compound & symmetry & method & result \\
\hline
TmOs2Si2 & I4/mmm & r2SCAN & free-carrier plasma energy without interband screening 4.76 eV; smallest principal Drude plasma energy ħω_p 4.45 eV; energy of the lowest plasmon mode 21.33 eV; negative of the ratio of the real to the imaginary part of the permittivity at 633 nm 0.07; solar absorptivity of the opaque material 47 %; visible light transmittance of a 10 nm film 47 % \\
Sc4Ni2GaGe4 & C2/m & r2SCAN & free-carrier plasma energy without interband screening 2.16 eV; smallest principal Drude plasma energy ħω_p 1.55 eV; energy of the lowest plasmon mode 16.52 eV; solar absorptivity of the opaque material 47 %; visible light transmittance of a 10 nm film 24 %; hyperbolic window width 0.00 eV \\